{"compound": "ordered Cd₀.₂Hg₀.₄Zn₀.₄Te", "space_group": "P1, No. 1", "system": "Sn replacing Zn (site 2 of 2), 1 in 6", "method": "PBEsol", "remark": "doubtful", "M_tot per cell [μB]": 0.222, "maximum local spin moment [μB]": 0.034}
{"compound": "RaMn2Bi2", "space_group": "I4/mmm", "system": "neutral Bi vacancy, 25-atom cell", "method": "r²SCAN", "remark": "doubtful: a missing or small moment may come from starting with too little spin, or none", "M_tot per cell [μB]": 0.000}
{"compound": "CuInW2O8", "space_group": "P2", "system": "N substituting for O (site 3 of 4), 1 in 16", "method": "HLE17", "M_tot per cell [μB]": 1, "maximum local spin moment [μB]": 0.402}
{"compound": "CsGaS₃", "space_group": "P2₁/c, No. 14", "system": "Ge replacing Ga, 1 in 8", "method": "PBEsol", "M_tot per cell [μB]": 1, "maximum local spin moment [μB]": 0.169}